Computed values

HSE06 + one-dimensional multiphonon theory run on HfO2 (space group Pca21, No. 29), strontium replacing hafnium, M_tot = 2 μ_B at q = +2, M_tot = 1 μ_B at q = +1, metastable state at q = +1 (remark: the same atoms are lower as another defect; from an extrapolated curve; such values missed their lab check badly, and real capture can be far faster) finished: σ_p (direct multiphonon, 300 K, q = +1) = 1.2e-17 cm², σ_p (direct multiphonon, 150 K, q = +1) = 1.3e-18 cm², σ_p (direct multiphonon, 450 K, q = +1) = 3.5e-17 cm², nonradiative hole capture coefficient at 300 K, direct multiphonon emission, for a centre initially in charge state +1 = 7.6e-11 cm³/s, activation energy of the hole capture cross section near 300 K for charge state +1 = 0.08 eV
HSE06 + one-dimensional multiphonon theory run on InGaZnO4 (space group P2/m), Li on Zn's site next to N on O's site, with its cations ordered, on the O site with 2 Ga + 2 Zn neighbours at a mean 2.03 Å, net spin 1 μB at charge -1 and 0 μB at charge -2 (remark: the pair isn't bound at some charges; depends on where the coupling is taken; such values missed their lab check badly, and real capture can be far faster) finished: σ_n (direct multiphonon, 300 K, q = -1) = 1.3e-22 cm², σ_n (direct multiphonon, 450 K, q = -1) = 5.9e-21 cm², electron trapping coefficient at 300 K via direct multiphonon emission, trap charge state -1 prior to capture = 3e-15 cm³/s, E_σ for electron capture near 300 K, initial charge state q = -1 = 0.29 eV
DD-r²SCAN + one-dimensional multiphonon theory with HSE06 coupling run on 4H-SiC, hydrogen interstitial next to scandium replacing silicon, at the k site of the Si sublattice, magnetization 1 μB (charge state -1) and 0 μB (charge state -2), metastable geometry in charge state -1 (remark: one charge is never the lowest (negative U); such values missed their lab check badly, and real capture can be far faster) finished: σ_n (direct multiphonon, 300 K, q = -1) = 5.3e-21 cm²